DFT results

We ran r2SCAN meta-GGA on In2GaAsP2 [P4mm] (remark: doubtful: it includes the strain energy of another functional's geometry) and found that its formation energy from the elements is -0.02 eV atom⁻¹.

We ran PET-MAD-S 1.6 (machine-learned potential) on rhombohedral BaSrF$_2$I$_2$ [R$\bar{3}$m] and found that its formation energy from the elements is -2.94 eV atom⁻¹.

When a sheet of Fe2NiSe3 [P21/m] (1 layer) is calculated with rev-vdW-DF2, the formation energy from the elements is -0.19 eV atom⁻¹.

When cubic magnesium telluride (MgTe) [Fm$\bar{3}$m] is calculated with DFT (PBEsol), the formation energy from the elements is -0.83 eV atom⁻¹. As measured, MgTe (phase not stated) has a formation enthalpy of -50 kcal/mol (298 K).

We ran SevenNet-0 (machine-learned potential) on orthorhombic TiVGe$_4$ [F222] and found that its formation energy from the elements is -0.33 eV atom⁻¹.

We ran PBE+D3(BJ) on Bi2Te3-type indium sesquitelluride and found that its formation energy from the elements is -0.25 eV atom⁻¹. Experiment gives In2Te3 (F-43m) a formation enthalpy of -47.4 kcal/mol (298 K, combustion calorimetry).

When orthorhombic SnSi [Pmma] is calculated with PW91 (remark: doubtful: it includes the strain energy of another functional's geometry), the formation energy from the elements is 0.16 eV atom⁻¹.

When TaNbN2 [P-6m2] is calculated with DFT (PBEsol), the formation energy from the elements is -1.29 eV atom⁻¹.